Calculated properties

* SnGe5C2 [P1, triclinic], neutral V_Sn center, 32-atom cell, chemical potentials of the pure elements: HSE06 (remark: doubtful: it includes the strain energy of another functional's geometry) formation energy 3.14 eV
* HfTeH2 [R3m, rhombohedral], neutral V_H center (site 2 of 2), 64-atom cell, chemical potentials of the pure elements: LDA (remark: doubtful: it includes the strain energy of another functional's geometry) formation energy 0.48 eV
* Ag-In-Sn compound Ag5In2Sn [Pmmm, orthorhombic], neutral V_Ag center (site 3 of 4), 32-atom cell, chemical potentials of the pure elements: HSE06 (remark: doubtful: it includes the strain energy of another functional's geometry) formation energy 0.41 eV
* AgCuIn4 [Fmmm], neutral Ag interstitial, 24-atom cell, from the pure elements: AM05 (remark: doubtful: it includes the strain energy of another functional's geometry) formation energy 0.39 eV
* Mg-Ag-Ga compound MgAg3Ga3 [R-3, rhombohedral], neutral V_Mg center, 28-atom cell, chemical potentials of the pure elements: MACE-MPA-0 (machine-learned potential) formation energy 0.72 eV
* MgBeCd2Te4 [Cm], neutral Te vacancy (site 1 of 4), 48-atom cell, from the pure elements: r2SCAN+D3(BJ)-ATM+SOC (remark: doubtful: it includes the strain energy of another functional's geometry) formation energy 3.39 eV
* Ga8TeSe5S2 [P1], neutral Ga vacancy (site 3 of 8), 32-atom cell, from the pure elements: HSE06+D3(BJ) (remark: doubtful: it includes the strain energy of another functional's geometry) formation energy 2.94 eV
* tantalum tungsten carbide (Ta3WC3) [R3m, rhombohedral], neutral W_i center, 28-atom cell, chemical potentials of the pure elements: LDA (remark: doubtful: it includes the strain energy of another functional's geometry) formation energy 7.93 eV
* AlGa3N3As [Cm, monoclinic], neutral F_i center, 32-atom cell, chemical potentials of the pure elements: WC (remark: doubtful: it includes the strain energy of another functional's geometry) formation energy -2.60 eV
* La-Pd-Zn-Al compound LaPd4ZnAl2 [R-3m, rhombohedral], neutral La_Al center, 32-atom cell, chemical potentials of the pure elements: r2SCAN formation energy 1.09 eV
* CrPd12Sn3 [P4/mmm], neutral Sn-on-Pd antisite (site 3 of 5), 32-atom cell, from the pure elements: PBEsol formation energy 1.23 eV
* Hf4Se5Te3 [Pm, monoclinic], neutral V_Hf center (next to 3 Se and 3 Te), 24-atom cell, chemical potentials of the pure elements: PET-OMat-S+D3(BJ) (machine-learned potential) formation energy 5.34 eV
* bismuth indium telluride (BiIn3Te6), neutral V_In center (5-fold site) in a sheet, 40-atom cell, chemical potentials of the pure elements: r2SCAN (remark: doubtful: the cells may differ in a second way, such as a distortion that only some of them made, so their differences needn't come from the stated change) formation energy 0.95 eV
* Hg3CdS2Te2 [R3m, rhombohedral], neutral Hg_Cd center, 32-atom cell, chemical potentials of the pure elements: SG4 formation energy 0.44 eV
* scandium indium telluride (ScInTe2) [R3m, rhombohedral], neutral H_i center, 28-atom cell, chemical potentials of the pure elements: HSE06 (remark: doubtful: it includes the strain energy of another functional's geometry) formation energy 0.57 eV
* Rb4KH5 [R-3m], neutral H vacancy (site 2 of 3), 40-atom cell, from the pure elements: mBEEF (remark: doubtful: it includes the strain energy of another functional's geometry) formation energy 1.24 eV
* LaCu4AsP2 [P4/nmm], neutral As vacancy, 32-atom cell, from the pure elements: SOGGA (remark: doubtful: it includes the strain energy of another functional's geometry) formation energy 2.40 eV
* cesium lanthanum indium bromide (CsLaIn2Br6) [R3, rhombohedral], neutral La_In center (site 1 of 2), 40-atom cell, chemical potentials of the pure elements: PBEsol formation energy -0.64 eV
* La6Bi2AsTe3 [P-1], neutral La vacancy (next to 1 As, 2 Bi and 3 Te), 36-atom cell, from the pure elements: PET-MAD-S 1.6 (machine-learned potential) formation energy 2.56 eV
* Bi2Sb4Se4Te5 [P1, triclinic], neutral V_Te center (site 2 of 5), 30-atom cell, chemical potentials of the pure elements: rVV10 formation energy 1.67 eV
* Sr2H3B5O11 [C2], neutral O vacancy (site 6 of 6), 42-atom cell, from the pure elements: revTPSS (remark: doubtful: it includes the strain energy of another functional's geometry) formation energy 5.93 eV
* La2Pt3AuSi4 [P-4m2], neutral Pt-on-Si antisite (site 1 of 3), 30-atom cell, from the pure elements: PET-OMAD-S (machine-learned potential) formation energy 1.18 eV
* Cu2UP2O10 [C2/m, monoclinic], neutral H_i center, 30-atom cell, chemical potentials of the pure elements: TM (remark: doubtful: it includes the strain energy of another functional's geometry) formation energy -0.37 eV
* Sc-Ir-Al compound Sc2IrAl [P4/mmm, tetragonal], neutral V_Al center, 32-atom cell, chemical potentials of the pure elements: r2SCAN formation energy 1.56 eV
* TiNbAlC [P-3m1], neutral C vacancy (next to 6 Ti), 32-atom cell, from the pure elements: PET-OMAD-S (machine-learned potential) formation energy 3.08 eV
* Ba2GaSnP [P-1], neutral Ba vacancy (3-fold site), 30-atom cell, from the pure elements: PET-OMat-S (machine-learned potential) formation energy 3.53 eV
* SrNiGe2 [R-3m], neutral Sr vacancy, 32-atom cell, from the pure elements: r2SCAN+rVV10 formation energy 3.17 eV
* Al6GaP3As4 [P-1, triclinic], neutral V_Al center (next to 3 As and 3 P), 28-atom cell, chemical potentials of the pure elements: PBEsol formation energy 1.80 eV
* Ba-Ca compound Ba3Ca [P4/mmm, tetragonal], neutral Ba_Ca center, 32-atom cell, Ca-rich growth conditions: PET-OMAD-S (machine-learned potential) formation energy -0.05 eV
* CaY8 [I4/mmm], neutral C interstitial, 27-atom cell, Y-rich: MACE-MPA-0 (machine-learned potential) formation energy -0.93 eV
* Pb6Cd2SeTe7 [Pm], neutral Te-on-Pb antisite (site 5 of 6), 32-atom cell, from the pure elements: LDA (remark: doubtful: it includes the strain energy of another functional's geometry) formation energy 1.15 eV
* GaBAs2 [Fmm2], neutral As-on-Ga antisite (site 2 of 2), 32-atom cell, from the pure elements: vdW-DF2 formation energy 1.63 eV